DFT results

At the ωB97M-V//ωB97X-D3(BJ) level, the gas-phase dissociation ZnMe(CH2Ph)⁻ → Zn(CH2Ph)⁻ + CH3 (remark: not checked against measurements; the ion is at best metastable) shows a dissociation energy at 0 K of 1.56 eV.
According to DFT-r2SCAN, Al0.75Sc0.25N (wurtzite), Ga content 8.33% of cation sites ((0001) growth plane, +2% biaxial strain, one quasi-random Al32Sc12Ga4N48 simulation cell, free of domain walls) (remark: not checked against measurements) has an elastic constant C11 of 304 GPa, an elastic constant C12 of 126 GPa, an elastic constant C13 of 121 GPa, an elastic constant C33 of 210 GPa and an elastic constant C44 of 114 GPa.
At the HSE06 (relaxed in HSE06) level, STHs (O-O peroxide defect, q = +2) in a-In-Zn-O (In/Zn = 1/1) (on atoms within a few Å of an O site at the top of the valence band, originally bonded to Zn at 1.95 Å, Zn at 1.97 Å, Zn at 2.16 Å, In at 2.17 Å, Fermi level at the conduction band minimum, against the perfect film) (remark: a learned potential made the glass; not checked against measurements, and a related check on crystals missed; one site in one model) shows a formation energy (charge +2) of 1.86 eV.
At the r2SCAN with spin–orbit coupling level, Li2AuSb (F-43m) (r2SCAN structure) (remark: the lattice has imaginary phonons at 295 K in one or more functionals) shows a product ρλ of resistivity and mean free path (constant mean free path) of 127 ×10⁻¹⁶ Ω m².
According to LAK on r2SCAN geometries, an H atom (of a hydroxyl; nearest O at 0.989 and 1.73 Å; its O has Zn at 2.10 Å (which has 4 O), In at 2.16 Å (6 O), In at 2.25 Å (6 O)) at interstitial H (charge +1; as a hydroxyl; nearest metals Zn at 2.4 Å, Zn at 2.5 Å, Ga at 2.6 Å, In at 2.7 Å and In at 2.8 Å) in amorphous mixed oxide of indium, gallium and zinc in the atomic proportions 4:2:3 (remark: such values missed their lab check, which had only other elements; a learned potential made the glass) has a quadrupole coupling C_Q of ²H of 0.214 MHz and a field-gradient asymmetry η of 0.03.
At the harmonic transition-state theory on RPBE//rev-vdW-DF2 level, MoO2Cl2(ads) → MoOCl2(ads) + O(ads) on tetragonal MoSi2(112) (Si termination, Si precoverage 16.9 nm⁻²) (1.24 nm² surface supercell) (remark: the surface itself rearranges; the layer rearranges into a lower form than its reference; the layer has a lower arrangement that the search missed; the saddle has no imaginary mode on a rigid slab; counts from the reactant's rearranged layer; the top may be too high, as its layer is in a higher form than the reactant's; the saddle is mainly another motion than the bond's breaking; may be too fast, as any rise to the separated fragments isn't counted; further bonds break past the saddle) shows a log10 of the forward rate constant in s⁻¹ (200 °C) of 5.7, a log10 of the forward rate constant in s⁻¹ (300 °C) of 6.6 and a log10 of the forward rate constant in s⁻¹ (400 °C) of 7.3.
According to r2SCAN+rVV10, Ca-Zr co-doped wurtzite AlN with 8.33% Ca and 8.33% Zr on the cation sites ((0001)-oriented film at 0% biaxial strain, single Al40Ca4Zr4N48 special quasirandom structure) (remark: not checked against measurements) has a lattice constant a of 3.207 Å and a lattice constant c of 5.048 Å.
According to HSE06 on r2SCAN geometries, an O atom (bonded to 2 In and 2 Zn; 3.70 Å from the defect) at an O vacancy (charge 0; the missing O was bonded to 1 In and 2 Ga; nearest metals Ga at 1.6 Å, Ga at 1.6 Å, In at 2.7 Å, Ga at 3.2 Å and Zn at 3.3 Å) in amorphous mixed oxide of indium, gallium and zinc in the atomic proportions 2:1:2 (remark: such values missed their lab check; a learned potential made the glass) has a quadrupole coupling C_Q of ¹⁷O of -3.39 MHz.